an isolated W adatom on Ru(0001) whose top layer contains Zr at a fraction of 1/4 was studied in r2SCAN+rVV10 (remark: the added element's arrangement is assumed), where its shortest adatom–Ru bond length at the saddle point of the hop with the lowest activation energy equals 2.19 Å, its Δz from the clean surface's topmost atom, at the saddle point of the hop with the lowest activation energy equals 1.42 Å, its q_Bader at the saddle point of the easiest hop equals 0.04 e and its magnitude of the adatom's Hirshfeld spin moment at the transition state of the lowest-barrier hop equals 0.00 Bohr magnetons.